Crystal & Space group & Case & Functional & Remark & Result \\
\hline
BaSrSi & Pnma & Y substituting for Ba, 1 in 8 & hybrid DFT (HSE06) & doubtful: the moment doesn't fit the electron count, so bands are partly filled on this k-mesh & computed HOMO-LUMO energy gap ΔEHL 0.000 eV; net spin magnetisation per cell 0.750 μ_B; max. atomic spin moment ms 0.122 μ_B \\
AgPd5InSb & I4mm, tetragonal & - & hybrid DFT (HSE06) & - & atomic volume 16.7 Å³/atom \\
Ti3Ag3S8 & R-3m, rhombohedral & - & PBEsol+DMFT & - & maximum long-time d-shell magnetic moment in the paramagnetic phase 0.073 μ_B; max. d-shell μ_inst 1.450 μ_B \\
In3GaSe3S & Pmc21 & sheet, 2 layers & PET-OMat-S+D3(BJ) (machine-learned potential) & - & energy of cleavage 0.31 J/m² \\
Ba2CuGa7 & C222, orthorhombic & Sn_{Ga} center (site 1 of 5), 1-in-21 replacement & DFT-PBEsol & - & electronic DOS in a window of about ±0.4 eV centered on the Fermi energy 0.339 states/eV per atom \\
Sr3InCrO6 & R-3c, rhombohedral & Tl_{In} center, 1-in-4 replacement & TM & not the ground state & net spin magnetisation per cell 12 μ_B; max. atomic spin moment ms 2.724 μ_B \\
SnSi3 & P3m1 & As substituting for Sn (site 2 of 2), 1 in 8 & AM05 & doubtful: it includes the strain energy of another functional's geometry & ΔE_sub 0.03 eV \\
ordered Ta0.5Nb0.5C & P-6m2, hexagonal & N_{i}^0 center, calculated in a cell of 32 atoms & DFT-PBEsol & - & electronic DOS in a window of about ±0.4 eV centered on the Fermi energy 0.346 states/eV per atom \\
La2Zn3GaGe4 & P-4m2 & neutral Zn-on-La antisite, 30-atom cell, from the pure elements & WC & doubtful: it includes the strain energy of another functional's geometry & defect formation energy 3.62 eV \\
cubic CaAuBi & - & - & DFT (r2SCAN) & - & enthalpy of formation -0.81 eV per atom \\
Gd2GeO5 & P21/c & W substituting for Ge, 1 in 4 & OFR2 & doubtful & net spin magnetisation per cell 54 μ_B; max. atomic spin moment ms 6.647 μ_B \\
SrCuMnSe3 & P21/m, monoclinic & - & DFT (r2SCAN) & without LO-TO splitting & highest Γ-point phonon frequency 219 cm^-1 \\
CuAlSSe & Cc, monoclinic & - & DFT (LDA) & doubtful: it includes the strain energy of another functional's geometry & enthalpy of formation -0.75 eV per atom \\
LuCrO4 & I41/amd, tetragonal & - & DFT-PBEsol & - & net spin moment 0.17 Bohr magnetons per atom \\
BaC2 & C2/c & Y substituting for Ba, 1 in 8 & vdW-DF-cx & doubtful: it includes the strain energy of another functional's geometry & ΔE_sub -0.47 eV \\
Pt4Co & I4/m, tetragonal & - & DFT-PBEsol & - & net spin moment 0.57 Bohr magnetons per atom \\
Y5LuRu4Ni2 & I4/mmm, tetragonal & - & DFT (r2SCAN) & - & K0 110 GPa \\
Mg2Co3O8 & C2/m, monoclinic & - & DFT (r2SCAN) & - & mean nearest-neighbour (NN) distance of magnesium for a coordination number of 6 2.100 Å \\
PtNiS4 & P2/m, monoclinic & sheet, 1 monolayer & DFT (LDA) & - & EA 5.64 eV \\
ZrCoZn & P-62m, hexagonal & - & hybrid DFT (HSE06) & - & electronic DOS in a window of about ±0.2 eV centered on the Fermi energy 0.567 states/eV per atom \\
YbPd2Si & Pnma, orthorhombic & (010) slab, thickness t = 3.4 Å & optPBE-vdW & doubtful & electronic DOS in a window of about ±0.2 eV centered on the Fermi energy 0.743 states/eV per atom \\
Zr2Sn & I4/mcm & neutral Sn vacancy, 24-atom cell & DFT-PBEsol & - & electronic DOS in a window of about ±0.4 eV centered on the Fermi energy 0.736 states/eV per atom \\
Sr3Pd8Au & C2/m, monoclinic & - & DFT (r2SCAN) & - & lattice parameter a 9.510 Å; cell parameter along the b axis 5.491 Å; lattice constant c 9.560 Å \\
GeAs2Te4 & R-3m, rhombohedral & Ir_{Ge} center, 1-in-4 replacement & r2SCAN+rVV10 & - & lattice parameter a 4.076 Å; lattice constant c 39.95 Å; average distance from the dopant site to its 6 nearest neighbors 2.692 Å; relative change in volume per atom -1.405 % \\